Simulation summary

PET-MAD-S 1.6 (machine-learned potential) gives Ge3 S1 Se1 Te1 [P3m1, No. 156] (remark: doubtful: it relaxed to a cell whose proportions differ from the given one's by over 8%) a lowest q = 0 optical phonon frequency ν_opt (minus sign if imaginary) of 52.22 cm-1.
MACE-MPA-0 (machine-learned potential) predicts that Cl6 Pb1 Zn1 [R-3, No. 148] has a modulus of rigidity (Hill average) of 11.75 GPa, a VRH Young's modulus of 29.25 GPa, a single-crystal elastic constant C11 of 28.94 GPa, a single-crystal elastic constant C12 of 6.10 GPa, a single-crystal elastic constant C13 of 16.23 GPa and a single-crystal elastic constant C33 of 50.60 GPa.
HSE06@PBE predicts that ordered LiCd0.5Zn0.5P [R3m, No. 160] (under biaxial strain of +1% in the (0001) plane) has a calculated bandgap of 1.76 eV.
LDA predicts that Mo1 O5 V1 [P4/n, No. 85] (under biaxial strain of +2.4% in the (001) plane) has a magnetic moment per atom of 0.00 Bohr magnetons per atom.
PBE gives Cd1 Li1 Sn1 [P6_3/mmc, No. 194] an atomic volume of 23.1 Å3/atom.
PBE predicts that Co1 Ru3 Si4 [Pm, No. 6] has an atomic volume of 13.2 Å3/atom.
LDA predicts that ordered Hf0.75Zr0.25O2 [P-43m, No. 215] has a heat of formation of -3.86 eV/atom.
PBEsol gives Cd1 Pb1 S1 Se1 [R3m, No. 160] (uniaxial strain ε = +2% along [0001]) a mean transverse normal strain of -0.691 %.
RPBE gives Nb3Mo2CN4 [Amm2] a calculated bandgap of 0.00 eV.
PBEsol gives ordered Ta0.5Nb0.5N [P-6, No. 174] a heat of formation of -1.33 eV/atom.
PET-OMat-S (machine-learned potential) gives Co2 Pd2 Pt1 Si5 [P4mm, No. 99] an atomic volume of 12.9 Å3/atom.
LDA predicts that L10 NiCu (-2.4% biaxial strain in (001), no Poisson relaxation) has an average Fermi velocity of 3.336 10⁵ m/s, a strain-induced change in total energy of 19.14 meV per atom and a direction-averaged in-plane stress σip (positive for tension) of -13.27 GPa.
PBEsol gives ordered Al0.25Ga0.75N [P3m1, No. 156] (-2.25% axial strain along [11-20] at fixed cross-section) a lowest q = 0 optical phonon frequency ν_opt (minus sign if imaginary) of 103.8 cm-1.
rev-vdW-DF2 predicts that ordered GeS0.25Se0.5Te0.25 [Pm, No. 6] (uniaxial strain ε = -2% along [010]) has a calculated lowest direct bandgap of 0.788 eV.
PBE gives HfZrN2 [P4/mmm] a heat of formation of -1.76 eV/atom.
LDA predicts that ordered WSi0.5Ge0.5O4 [Pm, No. 6] has a calculated bandgap of 0.00 eV.